Simulation summary

Q: What does r2SCAN+rVV10 give for the etch step (*C)2CH2 + H(g) → (*C)CH3 + *C• (H• breaking the C-C back bond; once the site has reacted with 1 H2) on diamond(111) with every top-layer C capped by a single H (in-plane supercell area: 0.88 nm2) (remark: its electronic state is in doubt)?
A: The bond length of the newly formed C–H bond in the product state is 1.09 Å.

Q: What does r2SCAN+rVV10 give for the etch step (*CH2)SiF3 + HF(g) → *CH3 + SiF4(g) (HF breaking the last Si-C back bond) on α-cristobalite SiO2(101) at a single-silanol coverage of 4.9 groups/nm² (lateral cell size: 1.63 nm²)?
A: The d(C–H) of the new bond in the product is 1.09 Å.